CsNaY2Se4 [P-6m2]; PBEsol; single-crystal elastic constant C13: 21.67 GPa; single-crystal elastic constant C33: 73.44 GPa; single-crystal elastic constant C44: 15.55 GPa; ν (Hill average): 0.275; isotropic aggregate VP: 3.773 km s⁻¹; vt (polycrystal): 2.103 km s⁻¹
ZnAt2 [P-3m1]; rVV10; single-crystal elastic constant C13: 11.37 GPa; single-crystal elastic constant C33: 29.36 GPa; single-crystal elastic constant C44: 3.97 GPa; ν (Hill average): 0.359
TiRh2Zn [P4/mmm]; PBEsol; single-crystal elastic constant C13: 146.4 GPa; single-crystal elastic constant C33: 319.2 GPa; single-crystal elastic constant C44: 88.02 GPa; isotropically averaged Drude plasma energy: 2.349 eV; free-carrier plasma energy in the ab plane: 2.769 eV; ρ0λ averaged over transport directions: 38.11 10⁻¹⁶ Ω m²
TaZnGaGe [I-4m2]; PBEsol; single-crystal elastic constant C13: 71.22 GPa; single-crystal elastic constant C33: 241.3 GPa; single-crystal elastic constant C44: 68.63 GPa; isotropically averaged Drude plasma energy: 4.151 eV; free-carrier plasma energy in the ab plane: 4.554 eV; ρ0λ averaged over transport directions: 16.28 10⁻¹⁶ Ω m²
ZrCoSi2 [R-3m]; HSE06; single-crystal elastic constant C13: 100.3 GPa; single-crystal elastic constant C33: 258.8 GPa; single-crystal elastic constant C44: 106.6 GPa; ν (Hill average): 0.263; isotropic aggregate VP: 7.228 km s⁻¹; vt (polycrystal): 4.099 km s⁻¹
AlVPd2 [P4/mmm]; PBEsol; single-crystal elastic constant C13: 168.3 GPa; single-crystal elastic constant C33: 252.0 GPa; single-crystal elastic constant C44: 117.7 GPa; isotropically averaged Drude plasma energy: 5.177 eV; free-carrier plasma energy in the ab plane: 5.220 eV; c-axis Drude plasma frequency: 5.089 eV
LiAgAl2S4 [I-4]; PBEsol; single-crystal elastic constant C13: 51.06 GPa; single-crystal elastic constant C33: 74.45 GPa; single-crystal elastic constant C44: 30.78 GPa; ν (Hill average): 0.334; isotropic aggregate VP: 5.362 km s⁻¹; vt (polycrystal): 2.678 km s⁻¹
CaScTeSe [R3m]; PBEsol; single-crystal elastic constant C13: 43.80 GPa; single-crystal elastic constant C33: 98.03 GPa; single-crystal elastic constant C44: 51.31 GPa; isotropically averaged Drude plasma energy: 3.591 eV; free-carrier plasma energy in the ab plane: 3.929 eV; c-axis Drude plasma frequency: 2.793 eV
MgAg2SiS4 [P-42m]; r2SCAN; single-crystal elastic constant C13: 53.79 GPa; single-crystal elastic constant C33: 84.15 GPa; single-crystal elastic constant C44: 23.55 GPa; ν (Hill average): 0.366; isotropic aggregate VP: 4.832 km s⁻¹; vt (polycrystal): 2.220 km s⁻¹
Al2GaAs3 [R3]; PBEsol; single-crystal elastic constant C13: 34.05 GPa; single-crystal elastic constant C33: 149.5 GPa; single-crystal elastic constant C44: 32.04 GPa; ν (Hill average): 0.266; Vickers hardness (empirical model): 5.951 GPa; isotropic aggregate VP: 5.407 km s⁻¹
Ba3STe2 [I4/mmm]; PBEsol; single-crystal elastic constant C13: 10.89 GPa; single-crystal elastic constant C33: 86.17 GPa; single-crystal elastic constant C44: 12.67 GPa; ν (Hill average): 0.262; isotropic aggregate VP: 3.492 km s⁻¹; vt (polycrystal): 1.982 km s⁻¹
Li4SrSb2 [R-3m]; PBEsol; single-crystal elastic constant C13: 9.61 GPa; single-crystal elastic constant C33: 66.91 GPa; single-crystal elastic constant C44: 20.21 GPa; ν (Hill average): 0.175; isotropic aggregate VP: 4.244 km s⁻¹; vt (polycrystal): 2.665 km s⁻¹
MoFe8 [I4/mmm]; PBEsol (remark: doubtful); single-crystal elastic constant C13: 186.7 GPa; single-crystal elastic constant C33: 310.6 GPa; single-crystal elastic constant C44: 133.5 GPa; highest spin moment of any atom: 2.227 Bohr magnetons; ν (Hill average): 0.307; isotropic aggregate VP: 6.399 km s⁻¹
Ca2TeH2 [I4/mmm]; PBEsol; single-crystal elastic constant C13: 26.21 GPa; single-crystal elastic constant C33: 61.42 GPa; single-crystal elastic constant C44: 27.83 GPa; ν (Hill average): 0.235; isotropic aggregate VP: 4.723 km s⁻¹; vt (polycrystal): 2.781 km s⁻¹
BaPdZnGa [R3m]; PBEsol; single-crystal elastic constant C13: 24.14 GPa; single-crystal elastic constant C33: 74.53 GPa; single-crystal elastic constant C44: 10.41 GPa; isotropically averaged Drude plasma energy: 4.727 eV; free-carrier plasma energy in the ab plane: 5.507 eV; ρ0λ averaged over transport directions: 15.61 10⁻¹⁶ Ω m²
CaSr3S4 [P4/mmm]; PBEsol; single-crystal elastic constant C13: 19.28 GPa; single-crystal elastic constant C33: 126.5 GPa; single-crystal elastic constant C44: 27.37 GPa; ν (Hill average): 0.232; isotropic aggregate VP: 5.427 km s⁻¹; vt (polycrystal): 3.207 km s⁻¹